DFT results

According to r2SCAN+rVV10, NH2 on Si(111) whose top Si atoms each carry one OH (molecular adsorption, coverage 0.87 nm⁻²) (remark: an idealized termination) has a vacuum energy level shift on adsorption of -0.18 eV and an absolute value of the Hirshfeld magnetic moment on the adsorbate of 0.13 μB.